Computed values

Task: estimate the PBEsol + Boltzmann transport result for Au<sub>2</sub>Be in I4/mmm (remark: the same calculation in r2SCAN missed its lab check).
Answer: phonon-limited electrical resistivity along a at 673 K 16.1 μΩ·cm, c-axis phonon-limited resistivity at 673 K 16.5 μΩ·cm and phonon-limited electrical resistivity at 673 K, averaged over directions 16.2 μΩ·cm

Q: What does PBEsol + Boltzmann transport give for B<sub>2</sub>LuRh<sub>3</sub> in P6/mmm (remark: the same calculation in r2SCAN missed its lab check; the mean free path is too short for Boltzmann transport to be reliable)?
A: The phonon-limited electrical resistivity along a at 673 K is 195 μΩ·cm, the c-axis phonon-limited resistivity at 673 K is 33.2 μΩ·cm and the phonon-limited electrical resistivity at 673 K, averaged over directions is 74.3 μΩ·cm.

Task: estimate the PBEsol + Boltzmann transport result for Be<sub>2</sub>Ta<sub>3</sub> in P4/mbm (remark: the same calculation in r2SCAN missed its lab check; the phonons aren't converged; the mean free path is too short for Boltzmann transport to be reliable).
Answer: phonon-limited electrical resistivity along a at 673 K 93.6 μΩ·cm, c-axis phonon-limited resistivity at 673 K 52.6 μΩ·cm and phonon-limited electrical resistivity at 673 K, averaged over directions 74.3 μΩ·cm

Task: estimate the r2SCAN with spin–orbit coupling + Boltzmann transport result for CdPd in P4/mmm (remark: the same calculation in r2SCAN missed its lab check).
Answer: phonon-limited electrical resistivity along a at 673 K 10.3 μΩ·cm, c-axis phonon-limited resistivity at 673 K 5.29 μΩ·cm and phonon-limited electrical resistivity at 673 K, averaged over directions 7.82 μΩ·cm

Task: estimate the PBEsol + Boltzmann transport result for CoSn-type InNi (remark: the same calculation in r2SCAN missed its lab check).
Answer: phonon-limited electrical resistivity along a at 673 K 54.5 μΩ·cm, c-axis phonon-limited resistivity at 673 K 8.35 μΩ·cm and phonon-limited electrical resistivity at 673 K, averaged over directions 19.2 μΩ·cm

Task: estimate the PBEsol + Boltzmann transport result for B19 IrMo (remark: the same calculation in r2SCAN missed its lab check).
Answer: phonon-limited electrical resistivity along a at 673 K 22.4 μΩ·cm, phonon-limited electrical resistivity along b at 673 K 23.4 μΩ·cm, c-axis phonon-limited resistivity at 673 K 24.6 μΩ·cm and phonon-limited electrical resistivity at 673 K, averaged over directions 23.4 μΩ·cm

Task: estimate the r2SCAN + Boltzmann transport result for TiPt8 in I4/mmm (remark: this method missed its lab check).
Answer: phonon-limited electrical resistivity along a at 673 K 27.9 μΩ·cm, c-axis phonon-limited resistivity at 673 K 24.9 μΩ·cm and phonon-limited electrical resistivity at 673 K, averaged over directions 26.8 μΩ·cm